Simulation summary

LAK run on GaIn₄P₂As₃ [Imm2], +3% biaxial strain in the (001) plane, other dimensions held finished: theoretical band-gap energy = 0.62 eV